Simulation summary

Compound; Space group; Case; Functional; Remark; Electron band mass [mₑ]
monoclinic SnGeO₄; P2/c; -; DFT-PBEsol; -; 0.17
monoclinic ZnMgAs₂O₇; C2; 33% unlike-species pairs, C2 ordering; DFT-PBEsol; -; 0.34
rhombohedral NiPt₃Zr₄Ge₄; R3m; -; DFT (r2SCAN); -; 1.28
pyrite-type ruthenium disulphide; -; -3% [111] uniaxial strain; DFT-PBE; -; 0.35
Li4TiO4; Cmcm; +0.5% uniaxial strain along [001]; DFT (LDA); doubtful: the k-points may have missed a band edge, or a crossing of bands; 4.20
cubic NaBr (sodium bromide); Fm3̄m; in the unit cell of AgBr; DFT (r2SCAN); -; 0.32
tetragonal Cd₂BaPAs; P4mm; -; DFT (r2SCAN); -; 0.24
cubic potassium hexabromostannate(IV); Fm3̄m; in the unit cell of K₂SeBr₆; GLLB-SC; -; 0.34
orthorhombic LiNa₂S₃; Amm2; -; DFT-PBEsol; -; 0.33
2H-tungsten(IV) selenide; -; -3% biaxial strain parallel to (0001), zero out-of-plane strain; DFT-PBEsol; -; 0.36
gamma-germanium(IV) nitride; Fd3̄m; -; DFT (LDA); -; 0.39
monoclinic Ti₃N₂O₃; Cm; +1% biaxial strain parallel to (010), zero out-of-plane strain; DFT-PBE; -; 0.90
Sn₂SSe₃; -; nanosheet; DFT (r2SCAN); doubtful; 0.34
trigonal Ca₂SrF₆; P3̄m1; -; PBE+D3(BJ); -; 0.54
tetragonal CdSbInS₄; I4̄; -; DFT-PBE; -; 0.60
monoclinic GaInCu₂O₄; C2/m; under 2.5 GPa; DFT-PBEsol; -; 0.47